Calculated properties

r2SCAN predicts that Y6CSe3S2 [C2/m] has a luminous transmittance of a 10 nm thick film of 72 %, a spectral extent of optical hyperbolicity of 0.07 eV and an interband ε_2 averaged over 800–2500 nm of 14.